Simulation summary

With r2SCAN+rVV10, we obtain for Rb2AuGaCl6 (Fm-3m, no. 225) a magnetic moment per atom of 0.00 μB/atom.
With GGA-PBE, we obtain for LuZrCl7 (P-1) a magnetic moment per atom of 0.00 μB/atom.